We ran LAK on r2SCAN geometries on an O atom (neighbours Zn at 2.04 Å (which has 4 O), In at 2.15 Å (5 O), In at 2.18 Å (5 O), In at 2.18 Å (3 O); 2.98 Å from the defect) at an O vacancy holding one H (charge 0; as H on metal; the missing O was bonded to 3 In; nearest metals In at 2.1 Å, In at 2.1 Å, In at 2.2 Å, Zn at 2.9 Å and Ga at 3.5 Å) in melt-quenched amorphous InGaZnO4 (quench rate 3 K/ps) (remark: not checked against measurements; a learned potential made the glass; it may ionize in a larger cell; this form is never the stable one in HSE06) and found that its ¹⁷O isotropic hfcc is -73.4 MHz, its ¹⁷O HFC tensor principal value of least magnitude is -65.5 MHz, its ¹⁷O HFC tensor principal value of intermediate magnitude is -65.8 MHz and its largest-magnitude principal value of the ¹⁷O hyperfine tensor is -88.9 MHz.

We ran r2SCAN+rVV10 on the reaction B-O + HF → B-F + H-O of one molecule with one B-O bond in borosilicate glass with four B to 15 Si (modelled as Si30B8O72) (at one 1.37 Å bond picked for a low transition state, with the attacked B bonded to 3 O, and the leaving O to 1 B and 1 Si at an angle of 124° to the bond, in the product) (remark: the glass is a bond-switching model) and found that its net Bader charge of the boron atom under attack is 2.46 e, its Bader charge of the leaving oxygen is -1.45 e, its Bader effective charge of the F atom originating from the molecule is -0.85 e and its Bader charge on the transferred H atom is 0.66 e.

When Mn_Ga in CuAu-ordered GaAlAs2 (an ordered alloy) is calculated with HSE06 (remark: may be too deep; less sure for a partly filled d or f shell; this method missed its lab check), the acceptor ionization energy (0/-1) is 0.28 eV and the (0/-1) level's depth below the conduction band minimum is 1.56 eV.

We ran r²SCAN on an ordered alloy with Sn on 1 of 8 Al sites in AlN [P63mc] (wurtzite structure, neutral Al7SnN8 cell of symmetry P3m1) and found that its mean lattice parameter ⟨a⟩ (host-cell basis) is 3.163 angstrom, its mean c lattice constant per host cell is 5.141 angstrom and its volume difference from the pure host crystal per tin atom is 12.0 Å3.

We ran r²SCAN on the C11b MoSi2(110) / CsCl-type RhAl(110) junction (listed from the bottom up, matched at 8:11 surface cells, strained by up to 2.2%, each crystal's close-packed rows turned from the last one's by 13°) (remark: this method missed its lab check; an idealized interface) and found that its interfacial work of adhesion between the MoSi2 underlayer and the RhAl overlayer is 2.79 J/m².

When the reaction HF(g) → HF(surface, split or whole) on hydroxylated anatase TiO2(001) with 4.7 × 10¹⁴ terminal OH cm⁻² and 0.8 × 10¹⁴ adsorbed HF cm⁻² (1.28 nm² cell) is calculated with r2SCAN+rVV10 (remark: not checked against measurements; a rebuilt layer, which a real surface needn't reach), the mean energy change of the reaction on going from zero to this coverage is -1.30 eV.

We ran ωB97M-V//ωB97X-D3(BJ) on gaseous AlMe2(OEt) (name: ethoxodimethylaluminium) (remark: the ion is at best metastable) and found that its RMS radius of the excess-electron orbital in the relaxed anion is 2.6 angstrom.

When the Cu adatom on the Al-terminated (110) surface of C2/m CuAl (ideal cut, lowest-energy termination, cell with β = 125°) is calculated with r²SCAN (remark: this method missed its lab check on pure metals' adatoms; its lowest form is Cu on Al's site plus Al adatom; this ideal face wouldn't be stable in equilibrium), the migration energy E_m for motion along [1-10] is 0.77 eV, the Arrhenius activation energy for diffusion (formation + migration) in direction [1-10], stoichiometric material at 300 °C is 1.01 eV and the E‡ for migration parallel to [1-10], relative to the unreconstructed defect configuration is 0.62 eV.